Calculated properties

| formula | system | method | shortest adsorbate-to-substrate Al–Ni bond distance [Å] | nearest-neighbor distance from adsorbate Al to surface Al [Å] | shortest adsorbate-to-substrate N–Al bond distance [Å] | longest Al-N bond length in the adsorbate [Å] | longest C-N bond length in the adsorbate [Å] |
|---|---|---|---|---|---|---|---|
| Al(N(CH3)2)3 adsorbed on Al/Ni-terminated NiAl(110) precovered with 2.4 Me-amd per nm² | 1.64 nm² cell, Me-amd: N,N'-dimethylacetamidinate | rev-vdW-DF2 | 2.40 | 2.90 | 2.05 | 1.99 | 1.48 |